Computed values

Compound  Symmetry  Functional  Calculated bandgap energy [eV]
TiAl2  Fm-3m  DFT-PBEsol  0.00